Calculated properties

rVV10 run on Hf2NbTe6 (C2/m, #12) (remark: without LO-TO splitting) finished: highest Γ-point phonon frequency = 204 1/cm
PET-OMat-S+D3(BJ) (machine-learned potential) run on Cs5CuAs2 (R-3m) (remark: without LO-TO splitting) finished: highest Γ-point phonon frequency = 248 1/cm
PET-MAD-S 1.6 (machine-learned potential) run on CaLaCuGa (F-43m) (remark: without LO-TO splitting) finished: highest Γ-point phonon frequency = 173 1/cm
GGA-PBEsol run on SrNi2Ga2 (P4/nmm) (remark: without LO-TO splitting) finished: highest Γ-point phonon frequency = 232 1/cm
PET-MAD-S 1.6 (machine-learned potential) run on MgSn4Te5 (R-3m, #166) (remark: without LO-TO splitting) finished: highest Γ-point phonon frequency = 199 1/cm
SevenNet-l3i5 (machine-learned potential) run on Mn5Ga6 (Immm) (remark: without LO-TO splitting) finished: highest Γ-point phonon frequency = 260 1/cm
PET-OMat-S (machine-learned potential) run on Tl5BiSe4 (C2/m, #12) (remark: without LO-TO splitting) finished: highest Γ-point phonon frequency = 140 1/cm
MACE-MPA-0 (machine-learned potential) run on Sc3CoGa3Sn2 (P-62m, #189) (remark: without LO-TO splitting) finished: highest Γ-point phonon frequency = 215 1/cm
GGA-PBEsol run on Hf2Co3Ge (P63/mmc) (remark: without LO-TO splitting) finished: highest Γ-point phonon frequency = 333 1/cm
GGA-PBEsol run on Pt3NiAl5 (P3m1, #156) (remark: without LO-TO splitting) finished: highest Γ-point phonon frequency = 310 1/cm
GGA-PBEsol run on Li2ZnGeO4 (Pmn21) (remark: without LO-TO splitting) finished: highest Γ-point phonon frequency = 735 1/cm
rVV10 run on BaSe2O5 (C2/c) (remark: without LO-TO splitting) finished: highest Γ-point phonon frequency = 794 1/cm
PET-OMAD-S (machine-learned potential) run on V3Mo3Sb2 (R32, #155) (remark: without LO-TO splitting) finished: highest Γ-point phonon frequency = 268 1/cm
GGA-PBEsol run on Mg2GaGe (P21/m, #11) (remark: without LO-TO splitting) finished: highest Γ-point phonon frequency = 278 1/cm
PET-OMat-S (machine-learned potential) run on AuAg2In (I-4m2, #119) (remark: without LO-TO splitting) finished: highest Γ-point phonon frequency = 135 1/cm
PET-MAD-S 1.6+D3(BJ) (machine-learned potential) run on InSbSe3 (Cmc21, #36) (remark: without LO-TO splitting) finished: highest Γ-point phonon frequency = 229 1/cm